Task: estimate the RPBE//rev-vdW-DF2 result for the reaction Ru(CH2CHCHCH2)(PhEt)* → Ru(CH2CHCHCH)(PhEt)* + H* on Ru(10-11) (PhEt: ethylbenzene).
Answer: E$_{TS}$ relative to the gas-phase reactant -1.57 eV

Q: What does RPBE//rev-vdW-DF2 give for the reaction Ir(C2H4)2(Cp)* → Ir(C2H4)2* + (Cp)* on Ir(211) precovered with 7.7 CO per nm² (1.82 nm² cell) (remark: the barrier may be too high, as the path starts above the reactants' lowest state; DFT didn't follow the whole path)?
A: The E$_{TS}$ relative to the gas-phase reactant is 5.67 eV.

Task: estimate the optB88-vdW//rev-vdW-DF2 result for the reaction Rh(cod)(Cp)* → Rh(cyclo[CCHCHCHCH])(cod)* + H* on Rh(211) precovered with 7.3 CO per nm² (1.78 nm² cell, cod: 1,5-cyclooctadiene) (remark: the same calculation in rev-vdW-DF2 missed its lab check on clean surfaces' barriers).
Answer: E$_{TS}$ relative to the gas-phase reactant -0.74 eV and ΔE$_a$,app (covered − clean), with gas-phase reference states 1.71 eV

Q: What does RPBE//rev-vdW-DF2 give for the reaction NiCp2* → Ni(cyclo[CCHCHCHCH])(Cp)* + H* on Ni/Si-terminated NiSi(111) precovered with 5.2 Cl per nm² (1.54 nm² cell) (remark: the layer rearranges into a higher form than its reference, and a lower one may exist; the search may have missed a lower arrangement of the layer; any barrier to entering the layer is left out)?
A: The E$_{TS}$ relative to the gas-phase reactant is 1.68 eV.

Q: What does r2SCAN+rVV10//rev-vdW-DF2 give for the reaction SiH2I2* → SiH2I* + I* on Si-terminated tetragonal WSi2(112) precovered with 9.6 CO per nm² (1.24 nm² cell) (remark: the same calculation in rev-vdW-DF2 missed its lab check on clean surfaces' barriers; the layer has a lower arrangement that the search missed; the barrier may be too high, as the path starts above the reactants' lowest state; the surface itself rearranges; counts from the reactant's rearranged layer; the top may be too high, as its layer is in a higher form than the reactant's; the search may have missed a lower arrangement of the layer; may include a further rebuilding of the surface; the layer is metastable; only an estimate, as no saddle converged)?
A: The E$_{TS}$ relative to the gas-phase reactant is 1.24 eV.

Q: What does r2SCAN+rVV10//rev-vdW-DF2 give for the dissociation of adsorbed MoO$_2$Br$_2$ into adsorbed MoOBr$_2$ and O on B-precovered Mo(321) (16.2 B atoms per nm²) (1.11 nm² cell) (remark: the same calculation in rev-vdW-DF2 missed its lab check on clean surfaces' barriers; the barrier may be too high, as the path starts above the reactants' lowest state; the surface itself rearranges; the layer rearranges into a higher form than its reference, and a lower one may exist; the search may have missed a lower arrangement of the layer; a lower path, on which other bonds change too, may exist; further bonds break past the saddle)?
A: The E$_{TS}$ relative to the gas-phase reactant is -2.78 eV and the ΔE$_a$,app (covered − clean), with gas-phase reference states is 4.18 eV.

Task: estimate the RPBE//rev-vdW-DF2 result for the reaction Mo((CH3)3CN)2(N(CH3)2)2* → Mo(CH3C(CH2)(CH3)N)((CH3)3CN)(N(CH3)2)2* + H* on Si-terminated tetragonal MoSi2(112) precovered with 19.4 Mo per nm² (1.65 nm² cell).
Answer: E$_{TS}$ relative to the gas-phase reactant -1.13 eV

Q: What does RPBE//rev-vdW-DF2 give for Si$_3$H$_8$(ads) → SiH$_3$SiH$_2$SiH$_2$(ads) + H(ads) on C54 TiSi$_2$(111) (Si termination, C$_6$H$_6$ precoverage 1.7 nm⁻²) (1.82 nm² cell) (remark: the saddle is mainly another motion than the bond's breaking)?
A: The E$_{TS}$ relative to the gas-phase reactant is 0.41 eV.

Task: estimate the rev-vdW-DF2 result for SiH$_2$I$_2$* dissociation to SiHI$_2$* and H* on the Co/Si-terminated CoSi(100) surface at a preadsorbed Co coverage of 20.5 nm⁻² (1.17 nm² cell) (remark: this method missed its lab check on clean surfaces' barriers; the saddle is mainly another motion than the bond's breaking; further bonds break past the saddle).
Answer: E$_{TS}$ relative to the gas-phase reactant -1.40 eV

Q: What does r2SCAN+rVV10//rev-vdW-DF2 give for the reaction Ni(CH2CHCH2)(Cp)* → Ni(CH2CHCH)(Cp)* + H* on Ni-terminated δ-Ni2Si(100) (axes b < a < c) precovered with 3.8 Cl per nm² (1.05 nm² cell) (remark: the same calculation in rev-vdW-DF2 missed its lab check on clean surfaces' barriers; the barrier may be too high, as the path starts above the reactants' lowest state; the layer rearranges into a higher form than its reference, and a lower one may exist)?
A: The E$_{TS}$ relative to the gas-phase reactant is -2.11 eV.

Q: What does rev-vdW-DF2 give for the reaction Cu(hfac)(vtms)* → Cu(CF3C(O)CC(CF3)O)(vtms)* + H* on Al-terminated θ-CuAl2(001) precovered with 21.9 Cu per nm² (1.83 nm² cell, hfac: hexafluoroacetylacetonate, vtms: vinyltrimethylsilane, SiC5H12) (remark: this method missed its lab check on clean surfaces' barriers; the surface itself rearranges; counts from the reactant's rearranged layer; the top may be too high, as its layer is in a higher form than the reactant's; the layer is metastable)?
A: The E$_{TS}$ relative to the gas-phase reactant is -0.38 eV.